Calculated properties

crystal, symmetry, case, theory, remark, result
magnesium boronitride (Mg3BN3), P4/mmm, "substitutional calcium on the magnesium site (CaMg) (5-fold site), on 1 of 24 sublattice sites", GW (G₀W₀@HSE06), -, calculated width of the largest electronic gap close to E_F 1.519 eV; calculated electronic gap between occupied and empty levels 1.519 eV
BaZnAl2(11-20) surface, R-3m, 6.5 Å thin film, r2SCAN, -, workfunction 3.14 eV
Mg5Al9, R-3m, "neutral missing aluminum atom (VAl) (site 3 of 3), 56-atom supercell, Mg-rich conditions", BLYP, doubtful: it includes the strain energy of another functional's geometry, E_form -0.11 eV
TaRuPt2, P4/mmm, "neutral missing tantalum atom (VTa), relative to the pure elements, supercell of 32 atoms", MACE-MPA-0 (machine-learned potential), -, E_form 3.11 eV
Bi4Sb2Se4Te5, Cm, "sheet, 1 layer", LDA, -, cleaving energy 0.26 J/m2
MgLaNi2P2, P-3m1, "(11-20) surface, 7.9 Å film", PBEsol+DMFT, -, largest screened d-shell local moment in the paramagnetic phase 0.103 μB; largest instantaneous d-shell moment m_inst 0.947 μB; m*/m_band 1.240
Pd3Au2Al, Cmmm, -, r2SCAN, -, D(E) averaged from about 0.4 eV below to about 0.4 eV above E_F 0.277 states/eV per atom
2H-zinc monosulfide, -, "substitutional rhodium on the zinc site (RhZn), on 1 of 18 sublattice sites", LDA, -, total spin magnetic moment of the cell 3 μB; largest local spin magnetic moment μ_spin 1.781 μB